Calculated properties

When HfSiC2 [P3m1] is calculated with PET-MAD-S 1.6 (machine-learned potential), the formation energy from the elements is -0.22 eV per atom. We ran LDA on Ga1 In1 Te2 [P4/mmm, No. 123] and found that its formation energy from the elements is -0.24 eV per atom. When Al1 As5 In4 [Cm, No. 8] is calculated with PET-OMAD-S (machine-learned potential), the formation energy from the elements is -0.24 eV per atom. When Bi2 Se4 Sn1 [Cmme, No. 67] is calculated with GGA-PBEsol, the formation energy from the elements is -0.31 eV per atom. When Cs4 S3 Sn1 Te1 [Imm2, No. 44] (Cm order with 33% unlike pairs) is calculated with MACE-MPA-0 (machine-learned potential) (remark: doubtful: it relaxed to a cell whose proportions differ from the given one's by over 8%), the formation energy from the elements is -0.94 eV per atom. When WMoS2Se2 [P-6m2] is calculated with rev-vdW-DF2, the formation energy from the elements is -0.80 eV per atom. When NaLiTa2Se6 [R3] is calculated with LDA, the formation energy from the elements is -0.75 eV per atom. When epsilon-tantalum nitride [P-62m, No. 189] is calculated with vdW-DF-cx, the formation energy from the elements is -1.62 eV per atom. In the lab, TaN (phase not stated) shows a formation enthalpy of -58.2 kcal/mol (298 K). When HfSn2N4 [Pm] is calculated with r²SCAN (remark: doubtful: it includes the strain energy of another functional's geometry), the formation energy from the elements is -0.42 eV per atom. When Pb4SnSe5 [I4/mmm] is calculated with LAK (remark: doubtful: it includes the strain energy of another functional's geometry), the formation energy from the elements is -0.58 eV per atom. When Ge1 Si3 W2 [Cmmm, No. 65] is calculated with r²SCAN, the formation energy from the elements is -0.18 eV per atom. We ran MACE-MPA-0 (machine-learned potential) on C3 O8 Ti1 [C2/m, No. 12] and found that its formation energy from the elements is -0.43 eV per atom. When C1 Hf3 N1 [R3m, No. 160] is calculated with SCAN (remark: doubtful: it includes the strain energy of another functional's geometry), the formation energy from the elements is -1.29 eV per atom. We ran GGA-PBEsol on Ag3 Ir1 N1 [Pm-3m, No. 221] and found that its formation energy from the elements is 0.99 eV per atom. We ran GGA-PBE on a nanosheet of Ge1 Hf1 Si1 Te8 V1 and found that its formation energy from the elements is -0.29 eV per atom. When InSi2TaO8 [I-4m2] is calculated with SevenNet-0 (machine-learned potential), the formation energy from the elements is -2.49 eV per atom.